Calculated properties

rhombohedral RhCo (space group R-3m, no. 166), at 8 gigapascals
functional: PET-OMat-S (machine-learned potential)
volume: 11.9 Å³ per atom

rhombohedral Mg2GeSiO6 (space group R3, no. 146)
functional: SevenNet-0 (machine-learned potential)
bulk modulus: 176 GPa

rhombohedral CuAlCr2Se6 (space group R3, no. 146)
functional: HSE
net moment: 0.46 μB per atom

double perovskite Sr2ZnWO6 (space group P21/c, no. 14), -2% equibiaxial strain in (001)
functional: DFT-LDA
mean in-plane stress, positive in tension: -4.133 GPa